Simulation summary

V6MoMn (P4/mmm), (100) face, outermost layer V3Mo, subsurface V3Mn and, on the other side, outermost layer V3Mn, subsurface V3Mo
functional: r²SCAN
average surface energy: 2.49 J m-2
mean direction-averaged surface stress (tensile positive): 0.7 N/m

HoIr2 (Fd-3m), (111) face, outermost layer Ir, subsurface Ho and, on the other side, outermost layer Ho, subsurface 3 Ir
functional: r²SCAN
average surface energy: 2.25 J m-2
mean direction-averaged surface stress (tensile positive): 3.3 N/m